Calculated properties

Task: estimate the r²SCAN result for orthorhombic CaPtAl [Pnma, no. 62].
Answer: width of the hyperbolic range of photon energy 0.00 eV, chroma C* 4, lightness L* 77, redness a* 3, yellowness b* 3 and least plasma energy over polarisations 3.01 eV

Q: What does r²SCAN give for cubic ordered Rb$_{0.5}$K$_{0.5}$Sn$_{2}$ [F-43m, no. 216]?
A: The width of the hyperbolic range of photon energy is 0.00 eV, the chroma C* is 9, the lightness L* is 94, the redness a* is -1, the yellowness b* is 8 and the least plasma energy over polarisations is 7.28 eV.

Task: estimate the r²SCAN result for hexagonal Pd$_{2}$Pb$_{3}$ [P6$_{3}$/mmc, no. 194].
Answer: width of the hyperbolic range of photon energy 0.00 eV, chroma C* 6, lightness L* 89, redness a* 0.00, yellowness b* 6 and least plasma energy over polarisations 4.99 eV

Task: estimate the r²SCAN result for orthorhombic YMg$_{2}$Ni [Cmcm, no. 63].
Answer: width of the hyperbolic range of photon energy 0.00 eV, chroma C* 3, lightness L* 86, redness a* 0.00, yellowness b* 3 and least plasma energy over polarisations 2.78 eV

Task: estimate the r²SCAN result for Nb6PtCu [Pm-3].
Answer: width of the hyperbolic range of photon energy 0.00 eV, chroma C* 3, lightness L* 84, redness a* 2, yellowness b* -3 and least plasma energy over polarisations 3.50 eV

Task: estimate the r²SCAN result for rhombohedral LuMgPd$_{2}$ [R-3m, no. 166].
Answer: width of the hyperbolic range of photon energy 0.00 eV, chroma C* 9, lightness L* 81, redness a* 0.00, yellowness b* 9 and least plasma energy over polarisations 5.81 eV

Task: estimate the r²SCAN+rVV10 result for monoclinic ordered K$_{0.5}$Na$_{0.5}$Bi [P2$_{1}$/c, no. 14].
Answer: width of the hyperbolic range of photon energy 0.00 eV, chroma C* 6, lightness L* 71, redness a* 0.00, yellowness b* 6 and share of sunlight that a flat surface absorbs 60 %

Q: What does r²SCAN give for orthorhombic TaFeP [Pnma, no. 62]?
A: The width of the hyperbolic range of photon energy is 0.00 eV, the chroma C* is 3, the lightness L* is 79, the redness a* is 2, the yellowness b* is 2 and the least plasma energy over polarisations is 1.62 eV.